[rev-vdW-DF2//r2SCAN+rVV10] a-SiO2 (1.4 free OH nm⁻²), etch step (*O)3SiF + HF(g) → (*O)2SiF2 + *OH (HF breaking the Si-O back bond), attack on the 1.65 Å bond of the Si with pre-reaction bonds to F (1.58 Å) and O (1.63, 1.63, 1.65 Å), in a cell of 1.45 nm² (remark: r2SCAN+rVV10 missed its lab check on barriers; one patch of a glass that a learned potential made; one site of one small amorphous model; other bonds change too; the surface is metastable, as it has a lower form): activation energy from the adsorbed state = 1.26 eV, TS energy relative to isolated reactants = 0.68 eV, backward activation energy Ea,b = 2.51 eV
[ωB97M-V//r2SCAN+rVV10] Si(110):H with one Si–H bond per top-layer atom, reaction Si-H* + PCl3 → Si-Cl* + PHCl2, A = 1.25 nm² per cell (remark: r2SCAN+rVV10 missed its lab check on barriers): activation barrier from the adsorbed state = 2.20 eV, ETS relative to the separated reactants = 1.84 eV